vdW-DF-cx predicts that ordered InAs₀.₅Sb₀.₅ [No. 115] has a compression modulus of 47 GPa.
LDA gives bct tin [No. 139] (initialized in the I4/mmm phase) a compression modulus of 57 GPa. In experiments on it, the bulk modulus is 56.65 GPa (body-centered tetragonal, high-pressure phase, extrapolated to zero pressure, diamond anvil XRD).
PBE gives GaAlAsBi [Pmm2] a compression modulus of 48 GPa.
PBEsol predicts that iron [No. 225] has a compression modulus of 314 GPa. When Fe (bcc, Im-3m) is measured, the bulk modulus is 169.8 GPa.
SevenNet-0+D3(BJ) (machine-learned potential) predicts that ordered CdSi₀.₇₅Ge₀.₂₅N₂ [No. 1] has a compression modulus of 176 GPa.
PET-OMAD-S (machine-learned potential) predicts that Mg4SnGeSi2N8 [P1] has a compression modulus of 153 GPa.
rev-vdW-DF2 predicts that Hf2SSe3 [P3m1] has a compression modulus of 39 GPa.
LDA gives ilmenite-type magnesium metagermanate (cell parameters taken from MgTiO₃) a compression modulus of 157 GPa. When unstrained MgGeO3 (ilmenite, R-3) is measured, the bulk modulus is 195 GPa (diamond-anvil powder XRD).
GFN1-xTB (tight binding) gives ordered Ge₀.₃Si₀.₇ [No. 160] a compression modulus of 81 GPa.
r2SCAN gives SrWO3 [Pm-3m] (on the lattice of BaWO3) a compression modulus of 173 GPa.
PBEsol predicts that diamond-cubic Ge [Fd-3m] has a compression modulus of 68 GPa. When it is measured, the bulk modulus is 75 GPa (diamond, 300 K).
PET-MAD-S 1.6 (machine-learned potential) predicts that SnTi3Se8 [P-4] has a compression modulus of 13 GPa.